{"compound": "single Cl2 molecule on a suspended graphene membrane with one hydrogen-passivated pore (ten atoms of two fused rings removed, 8 edge sites, one H per site)", "system": "dissociated", "method": "r²SCAN+rVV10", "remark": "Cl comes free of the sheet; one such state, which may not be the lowest", "Bader charge of the molecule's atoms together [e]": -1.06, "shortest distance from the molecule's Cl to the sheet's C [Å]": 1.85, "net spin moment [μB]": 0.00}